Computed values

PBEsol+U predicts that double perovskite Ca₂CoReO₆ has a high-frequency dielectric constant ε$_∞$ of 8.36, a phonon contribution to the static permittivity of 13.8, a refractive index n of 2.89, an optical anisotropy Δn of 0.278, a below-gap reflectance of 0.236 and an α$_e$ of 19.3 Å³ per formula unit.
HSE06 gives TiMnCoGe (space group F-43m) a high-frequency dielectric constant ε$_∞$ of 21.7, a refractive index n of 4.65, an optical anisotropy Δn of 0.000, a below-gap reflectance of 0.418 and an α$_e$ of 10.0 Å³ per formula unit.
HSE06 gives NaMo2(PO4)3 (space group C2) a high-frequency dielectric constant ε$_∞$ of 3.30, a refractive index n of 1.82, an optical anisotropy Δn of 0.059, a below-gap reflectance of 0.084 and an α$_e$ of 25.0 Å³ per formula unit.
HSE06 predicts that Zn$_2$GeSe$_4$ (space group #82) has a high-frequency dielectric constant ε$_∞$ of 6.73, a refractive index n of 2.59, an optical anisotropy Δn of 0.011, a below-gap reflectance of 0.197 and an α$_e$ of 26.2 Å³ per formula unit.